Computed values

Eu7Er8TiTe16 in R-3m by r²SCAN+rVV10 (remark: 4f moments left out) -> magnetization M 0.28 μB/atom
La₂Sn₃ in P1̄, #2 by r2SCAN -> magnetization M 0.00 μB/atom
Zr₂₁S₈ in I4/m, #87 by r2SCAN -> magnetization M 0.00 μB/atom
NaSrHfNbO₆ in F4̄3m, #216 by r2SCAN -> magnetization M 0.00 μB/atom
Cu3N in Pm-3m by r2SCAN -> magnetization M 0.00 μB/atom
Pr₂CoAl₄Si₂ in I4/mmm, #139 by r2SCAN (remark: 4f moments left out) -> magnetization M 0.00 μB/atom
chalcopyrite CuGaSe2 in I-42d by HSE06 -> magnetization M 0.00 μB/atom
ordered Hf₀.₂Ti₀.₈Te₂ in C2/m, #12 by r²SCAN+rVV10 -> magnetization M 0.00 μB/atom